Computed values

Crystal  Symmetry  Case  Method  Remark  Equilibrium activation energy for diffusion by the Pd vacancy mechanism, relative to its most stable site (Pd-rich limit) [eV]  Equilibrium activation energy Q for diffusion via Pd vacancies in the Si-rich limit, measured from its lowest-energy site [eV]
hexagonal Pd2Si  P-62m, hexagonal  rhenium impurity atoms dissolved, chemical potentials bounded by the elemental phases or spontaneous vacancy formation, competing compounds not considered  optB86b-vdW on r²SCAN geometries  the same calculation in r2SCAN missed its lab check  2.85  1.84